* tetragonal pentatungsten trisilicide (I4/mcm), randomly placed W atoms on Si sites, Si-site fraction 17%, overall site fraction 6.2/100: GGA-PBEsol root-mean-square displacement of atoms from their ideal lattice positions 0.12 Å, largest principal strain against the perfect crystal at equal volume (in any cell, uncertain by up to 2 points) 0.5 %
* cubic rhodium silicide (P213), randomly placed Rh vacancies, Rh-site fraction 12%, overall site fraction 6.2/100: GGA-PBEsol root-mean-square displacement of atoms from their ideal lattice positions 0.11 Å, largest principal strain against the perfect crystal at equal volume (in any cell, uncertain by up to 2 points) 0.2 %
* tetragonal tungsten disilicide (I4/mmm), randomly placed P atoms on Si sites, Si-site fraction 18%, overall site fraction 12.2/100: GGA-PBEsol root-mean-square displacement of atoms from their ideal lattice positions 0.03 Å, largest principal strain against the perfect crystal at equal volume (in any cell, uncertain by up to 2 points) 0.4 %
* CoSi (P213), randomly placed interstitial N atoms, 3.1 per 100 lattice sites: GGA-PBEsol root-mean-square displacement of atoms from their ideal lattice positions 0.12 Å, largest principal strain against the perfect crystal at equal volume (in any cell, uncertain by up to 2 points) 0.7 %, average number of Si neighbors per interstitial atom 2, average number of Co neighbors per interstitial atom 2.7
* tetragonal molybdenum disilicide (I4/mmm), randomly placed Si atoms on Mo sites, Mo-site fraction 10%, overall site fraction 3.2/100: GGA-PBEsol root-mean-square displacement of atoms from their ideal lattice positions 0.10 Å, largest principal strain against the perfect crystal at equal volume (in any cell, uncertain by up to 2 points) 0.6 %
* trigonal ditantalum nitride (P-3m1), randomly placed O atoms on N sites, N-site fraction 18%, overall site fraction 6.1/100: GGA-PBEsol (remark: a cell changed shape, which a film might not allow) root-mean-square displacement of atoms from their ideal lattice positions 0.20 Å, largest principal strain against the perfect crystal at equal volume (in any cell, uncertain by up to 2 points) 12.7 %
* hexagonal tantalum disilicide (P6222), randomly placed interstitial O atoms, defect-to-lattice-site ratio 12.2:100: GGA-PBEsol (remark: the interstitials may not be on their most stable site) root-mean-square displacement of atoms from their ideal lattice positions 0.24 Å, largest principal strain against the perfect crystal at equal volume (in any cell, uncertain by up to 2 points) 1.0 %, average number of Si neighbors per interstitial atom 2, average number of Ta neighbors per interstitial atom 1
* cubic nickel monoaluminide (Pm-3m), antisite disorder, S_LRO = 0.75, versus 1 for the ordered crystal and 0 for random site occupancy: GGA-PBEsol root-mean-square displacement of atoms from their ideal lattice positions 0.19 Å, largest principal strain against the perfect crystal at equal volume (in any cell, uncertain by up to 2 points) 1.7 %
* cubic Mo3Al (Pm-3n), randomly placed Al atoms on Mo sites, Mo-site fraction 4%, overall site fraction 3.1/100: GGA-PBEsol root-mean-square displacement of atoms from their ideal lattice positions 0.02 Å, largest principal strain against the perfect crystal at equal volume (in any cell, uncertain by up to 2 points) 0.1 %
* orthorhombic titanium disilicide (Fddd), randomly placed Si atoms on Ti sites, Ti-site fraction 9%, overall site fraction 2.9/100: GGA-PBEsol root-mean-square displacement of atoms from their ideal lattice positions 0.10 Å, largest principal strain against the perfect crystal at equal volume (in any cell, uncertain by up to 2 points) 0.9 %
* cubic titanium carbide (Fm-3m), randomly placed H atoms on C sites, C-site fraction 24%, overall site fraction 12.0/100: GGA-PBEsol root-mean-square displacement of atoms from their ideal lattice positions 0.07 Å, largest principal strain against the perfect crystal at equal volume (in any cell, uncertain by up to 2 points) 0.3 %
* CuAl2 (I4/mcm), antisite disorder, long-range order parameter 0.89, where 1 is ordered and 0 random: GGA-PBEsol root-mean-square displacement of atoms from their ideal lattice positions 0.08 Å, largest principal strain against the perfect crystal at equal volume (in any cell, uncertain by up to 2 points) 0.9 %
* rhombohedral Al5Mo (R-3c), antisite disorder, S_LRO = 0.74, versus 1 for the ordered crystal and 0 for random site occupancy: GGA-PBEsol root-mean-square displacement of atoms from their ideal lattice positions 0.11 Å, largest principal strain against the perfect crystal at equal volume (in any cell, uncertain by up to 2 points) 2.4 %
* cubic IrAl (Pm-3m), randomly placed F atoms on Ir sites, Ir-site fraction 6%, overall site fraction 2.8/100: GGA-PBEsol (remark: many defects may have changed form on relaxing) root-mean-square displacement of atoms from their ideal lattice positions 0.14 Å, largest principal strain against the perfect crystal at equal volume (in any cell, uncertain by up to 2 points) 0.4 %
* TaC (Fm-3m), randomly placed F atoms on C sites, 2.9 per 100 lattice sites, or 6% of the C sites: GGA-PBEsol root-mean-square displacement of atoms from their ideal lattice positions 0.10 Å, largest principal strain against the perfect crystal at equal volume (in any cell, uncertain by up to 2 points) 0.2 %
* Al (Fm-3m), randomly placed interstitial O atoms, 2.9 per 100 lattice sites: GGA-PBEsol root-mean-square displacement of atoms from their ideal lattice positions 0.06 Å, largest principal strain against the perfect crystal at equal volume (in any cell, uncertain by up to 2 points) 0.5 %, average number of Al neighbors per interstitial atom 4
* monoclinic CuAl (C2/m), randomly placed Al atoms on Cu sites, Cu-site fraction 24%, overall site fraction 12.0/100: GGA-PBEsol root-mean-square displacement of atoms from their ideal lattice positions 0.20 Å, largest principal strain against the perfect crystal at equal volume (in any cell, uncertain by up to 2 points) 1.8 %
* HfN (Fm-3m), randomly placed C atoms on N sites, 2.9 per 100 lattice sites, or 6% of the N sites: GGA-PBEsol root-mean-square displacement of atoms from their ideal lattice positions 0.01 Å, largest principal strain against the perfect crystal at equal volume (in any cell, uncertain by up to 2 points) 0.3 %
* cubic nickel disilicide (Fm-3m), randomly placed interstitial N atoms, defect-to-lattice-site ratio 5.8:100: GGA-PBEsol (remark: not fully relaxed) root-mean-square displacement of atoms from their ideal lattice positions 0.23 Å, largest principal strain against the perfect crystal at equal volume (in any cell, uncertain by up to 2 points) 1.9 %, average number of Si neighbors per interstitial atom 2.3, average number of Ni neighbors per interstitial atom 1
* hexagonal tantalum nitride (P-6m2), randomly placed C atoms on N sites, N-site fraction 12%, overall site fraction 5.9/100: GGA-PBEsol root-mean-square displacement of atoms from their ideal lattice positions 0.01 Å, largest principal strain against the perfect crystal at equal volume (in any cell, uncertain by up to 2 points) 0.4 %
* cubic Al2Sc (Fd-3m), randomly placed Sc vacancies, Sc-site fraction 18%, overall site fraction 5.9/100: GGA-PBEsol root-mean-square displacement of atoms from their ideal lattice positions 0.05 Å, largest principal strain against the perfect crystal at equal volume (in any cell, uncertain by up to 2 points) 0.1 %
* cubic rhodium (Fm-3m), randomly placed P atoms on Rh sites, defect-to-lattice-site ratio 5.8:100: GGA-PBEsol root-mean-square displacement of atoms from their ideal lattice positions 0.11 Å, largest principal strain against the perfect crystal at equal volume (in any cell, uncertain by up to 2 points) 0.5 %
* hexagonal tungsten carbide (P-6m2), randomly placed N atoms on C sites, C-site fraction 6%, overall site fraction 2.9/100: GGA-PBEsol root-mean-square displacement of atoms from their ideal lattice positions 0.00 Å, largest principal strain against the perfect crystal at equal volume (in any cell, uncertain by up to 2 points) 0.1 %